Computed values

Compound	Space group	Case	Functional	Remark	Result
amorphous In-Ga oxide (In:Ga = 1:1)	-	O atom (bonded to 1 In and 2 Ga; 1.59 Å from the defect) at interstitial H (charge +1; as a hydroxyl; nearest metals Ga at 2.4 Å, In at 2.6 Å, In at 2.6 Å, In at 2.7 Å and In at 2.9 Å)	HSE06 on r²SCAN geometries	such values missed their lab check; a learned potential made the glass	nuclear quadrupole coupling constant C_Q of ¹⁷O 3.26 MHz
RhSi	Pnma	Au on Si's site, rich limits set by the pure elements or spontaneous vacancies, ignoring other compounds	r2SCAN meta-GGA	not checked against measurements	solution energy of Au under Rh-rich conditions, relative to bulk Au 1.67 eV; solution energy of Au under Si-rich conditions, relative to bulk Au 3.36 eV
N on O's site near the interface of amorphous HfO2 on amorphous InGaZn4O7	-	0.5 Å into the amorphous InGaZn4O7 from interface 1	HSE06 hybrid DFT	one site in one model; a metastable level; the glass itself may hold the carrier; the defect moves or rebonds away from this site; its depth differs with its charge; this method missed its lab check	trap energy E<sub>T</sub> − E<sub>V</sub> for the +5/+4 transition, with respect to the a-InGaZn<sub>4</sub>O<sub>7</sub> valence band 1.75 eV
Al3 Os2	I4/mmm, #139	freestanding 0.66 nm thick membrane with (110) surface orientation, made, 3-layer slab	RPBE on rescaled r²SCAN geometries	-	electronic density of states at the Fermi energy, N(E<sub>F</sub>) 0.867 states/(eV atom)
initially bare m-HfO<sub>2</sub>(-111) in which O has been exchanged for S, 3.1 per nm²	-	recoil ejection of S from the surface, outermost S atom with 2 S-Hf bonds to the surface, recoil along the outward surface normal, 1.31 nm² cell, 0 K	r²SCAN molecular dynamics	not checked against measurements	energy threshold for recoil-induced ejection (E<sub>thr</sub>) 7.77 eV; E<sub>th</sub>(recoil)/E<sub>removal</sub>(frozen atoms) 1.09
the reactant complex of the gas-phase protolysis Ti(CH3CH(CH3)O)4 + HI → Ti(CH3CH(CH3)O)3I + CH3CH(CH3)OH	-	singlet	ωB97M-V//ωB97X-D3(BJ)	not checked against measurements	enthalpy relative to the separated reactants at 298 K -32.4 kJ/mol
hydroxylated (001) surface of anatase TiO<sub>2</sub> with 4.7 terminal OH groups per nm²	-	F atom (bonded to Mo, and to Ti of the surface; F-Mo 2.06 Å, F-surface Ti 2.03 Å) of intact adsorbed MoF6, θ = 0.78 nm⁻²	r²SCAN ΔSCF on r²SCAN+rVV10 geometries	not checked against measurements; the real surface's full reconstruction is left out; at best metastable, as a reacted form is lower	F 1s BE shift (reference: F attached to Mo in MoF<sub>6</sub> vapor) -2.23 eV; ΔBE_initial(F 1s) vs. F bonded to Mo in MoF<sub>6</sub>(g) -0.85 eV; final-state relaxation contribution to the F 1s chemical shift from fluorine bonded to molybdenum in the free MoF<sub>6</sub> molecule -1.38 eV
initially bare Nb(110), after adsorbing 9.8 H per nm²	-	0.92 nm² cell	r²SCAN+rVV10	-	initial-state mean Bader charge of the surface niobium atoms that go on to bond 2 added H -0.10 e; mean QTAIM (Bader) atomic charge of surface Nb in the modified surface, 2 added H attached 0.34 e; mean Nb–Nb back-bond length before modification, for back bonds that stay intact, surface Nb bonded to 2 of the added H 2.827 Å; mean Nb–Nb back-bond length after modification, intact back bonds of surface Nb bonded to 2 added H 2.848 Å
interstitial O in amorphous InGaZnO4 (cooled at 3 K/ps)	-	mean over sites	r²SCAN + transition-state theory	a learned potential made the glass; not checked against measurements; it may sooner change its charge at some sites; a lower hop is often missed	decimal logarithm of the per-second rate at which the extra oxide ion moves on over the lowest barrier, charge -2, at 100 °C 2.7; decimal logarithm of the per-second rate at which the extra oxide ion moves on over the lowest barrier, charge -2, at 250 °C 5.5; decimal logarithm of the per-second rate at which the extra oxide ion moves on over the lowest barrier, charge -2, at 400 °C 7.1
Ru1 Si1	Pm-3m, #221	Sc diffusion by exchange with a vacancy, Ru-site substitutional–vacancy pair, vacancy also on the Ru site	r2SCAN meta-GGA	not checked against measurements; may not be converged with the cell's size	E<sub>b</sub>(solute–vacancy), with E<sub>b</sub> > 0 for attraction 0.43 eV
otherwise bare GaAs (110) face strained −1.5% parallel to the surface	-	reaction CH3* + H* → CH4(g) (recombinative desorption) at two bonded surface atoms (Ga-CH3 and As-H), slab model with a 1.31 nm² lateral cell	transition-state theory on RPBE//r²SCAN+rVV10	r2SCAN+rVV10 missed its lab check on barriers; a higher saddle may lie on the way	log10 of the rate coefficient for crossing the barrier, in s⁻¹, at 400 °C 2.4; log10 of the rate coefficient for crossing the barrier, in s⁻¹, at 550 °C 4.4; log10 of the rate coefficient for crossing the barrier, in s⁻¹, at 700 °C 5.7
SiH<sub>3</sub>SiH<sub>2</sub> adsorbed on Ni/Si-terminated NiSi(111) precovered with 1.9 (EtCp) per nm²	-	slab area 1.54 × 10⁻¹⁴ cm² per cell	r²SCAN+rVV10//rev-vdW-DF2	the same calculation in rev-vdW-DF2 missed its lab check on clean surfaces; the clean surface's cell may differ in width	coverage-induced change in adsorption energy from the clean surface (positive if weaker) 0.00 eV
Zn<sub>2</sub>SnO<sub>4</sub> (P<sub>4122</sub>), with 6.25% of Zn replaced by Sb (1.5 × 10^21 cm^-3)	-	neutral impurity under periodic boundary conditions, site surrounded by 4 O, site-symmetry group 2, cell held at the undoped r2SCAN lattice, without spin-orbit coupling	LAK on r²SCAN geometries	not checked against measurements	calculated band center of the Sb s-derived in-gap state above the valence band edge 1.08 eV; calculated Sb s gap-state band bottom, measured from the valence-band maximum 0.81 eV; calculated top of the Sb s level in the gap above the valence band edge 1.16 eV; electron filling of the in-gap Sb s impurity band 100 %; share on Sb of the Sb s level in the gap 29 %
monoclinic ZrO2	P21/c	Sr on Zr's site next to a vacancy of O, charge -1, spin 1/2, on the O site with 3 Zr at a mean 2.09 Å, about C1 symmetry, nucleus: Zr with 6 O at 2.00 to 2.28 Å, 3.59 Å from the atom with the most spin	HSE06 hybrid DFT	hardly checked against measurements for such a metal; the orbital term is left out, and may be large; the isotropic part lacks core polarization	anisotropic component (A∥ − A<sub>iso</sub>)/2 of the ⁹¹Zr hyperfine tensor -13.4 MHz
hydrogenated silicon-rich silicon nitride (SRN, a-SiN:H, H atomic fraction 13%) represented by Si<sub>52</sub>N<sub>56</sub>H<sub>16</sub>	-	reaction Si-N + HCl → Si-Cl + H-N of one molecule with one Si-N bond, lowest value found among bonds of this type	r²SCAN+rVV10	this method missed its lab check on reaction energies; the glass is a bond-switching model	energy change on reaction, starting from the free gas and the gas-free glass (negative when favoured) -0.97 eV
yttrium-doped antipolar orthorhombic Pbca HfO<sub>2</sub> with 12.5% of cation sites taken by Y, 3.12% of O sites vacant for charge compensation and dopants filling consecutive adjacent cation planes normal to the polar-phase b axis	-	no external stress, supercell composition Hf<sub>28</sub>Y<sub>4</sub>O<sub>62</sub>	r2SCAN meta-GGA	not checked against measurements	energy relative to the polar o-phase (Pca2_1) 1.3 meV per formula unit